Task: estimate the rev-vdW-DF2//r²SCAN+rVV10 result for the reaction Zr(acac)* + F* + Sn(acac)2(g) → Zr(acac)2* + SnF(acac)(g) at a top Zr atom (originally bonded to already come out onto the surface, 6.4 Å from its site, and has 6 F) on F-covered monoclinic ZrO<sub>2</sub>(-111), 18.0 F atoms/nm² (rebuilt surface structure, A<sub>cell</sub> = 1.33 nm²) (remark: not checked against measurements; crowded by its periodic images; includes a rearrangement of the surface; the surface has many rebuilt forms, and lower ones may exist; the surface is metastable, as it has a lower form).
Answer: energy of reaction for ligand uptake -0.78 eV